Calculated properties

According to HSE06 + transition-state theory with r2SCAN prefactors, an O vacancy holding two H in amorphous InGaZnO4 (cooled at 3 K/ps) (mean over sites) (remark: a learned potential made the glass; not checked against measurements; in r2SCAN it would probably ionise first at some sites) has a log10 of the lowest-barrier hop's rate per second (charge 0, H moves among the metals, at 100 °C) of 3.4, a log10 of the lowest-barrier hop's rate per second (charge 0, H moves among the metals, at 250 °C) of 6.2 and a log10 of the lowest-barrier hop's rate per second (charge 0, H moves among the metals, at 400 °C) of 7.8.